DFT results

Formula	Method	Remark	Result
Ta2Si on CdTe(001)	r²SCAN with HSE06 band edges	this method failed its lab check	electron barrier 0.38 eV; hole barrier 0.86 eV
cubic LuIr₂(100)/tetragonal Zr₃GeO₈(001)	r²SCAN+rVV10	this method failed a lab check: work of separation	work of separation 2.79 J/m²
HfO₂(100) (Pca2₁) contacted by tetragonal WSi₂(001)	r²SCAN+rVV10 with HSE06 band edges	this method failed a lab check: a barrier's change between two metals on one substrate	electron barrier 1.37 eV; hole barrier 4.67 eV
amorphous Al0.9Hf0.1O1.33N0.15 on GaN	dielectric-dependent PBE0	a learned potential made the glass	calculated insulator gap 6.415 eV
tetragonal CaGeN₂(001)/tetragonal BaCu₂O₂(001)	r²SCAN+rVV10	-	work of separation 2.64 J/m²; shortest distance across 1.85 Å; interface dipole 0.86 eV
a-ZrO₁.₇₁N₀.₁₉/4H-SiC stack	DFT-r2SCAN	a learned potential made the glass	insulator density 5.186 g/cm³; insulator's optical permittivity 4.748
Ta on GaAs(001)	DFT-r2SCAN	-	interface energy 0.65 J/m²
monoclinic MoTe₂(001)/hexagonal Ta₄AlC₃(0001)	r²SCAN+rVV10	-	work of separation 1.75 J/m²; shortest distance across 2.71 Å; contact potential -0.17 eV
hexagonal MnTe(112̄0) on top of rhombohedral CaCN₂(112̄0)	r²SCAN+rVV10 with HSE06 band edges	-	valence offset (film less substrate) 2.15 eV; conduction offset (film less substrate) -1.64 eV
rhombohedral B₆P(0001) on top of rhombohedral Ca₂Pt₃O₈(0001)	r²SCAN+rVV10 with HSE06 band edges	-	valence offset (film less substrate) -0.68 eV; conduction offset (film less substrate) -0.44 eV
tetragonal CuAl₂(211)/monoclinic LaTaO₄(011)	r²SCAN+rVV10	-	shortest distance across 1.78 Å; interface dipole 0.59 eV
a-Ga₀.₈Hf₀.₂O₁.₆/4H-SiC stack	dielectric-dependent PBE0	a learned potential made the glass	calculated insulator gap 5.076 eV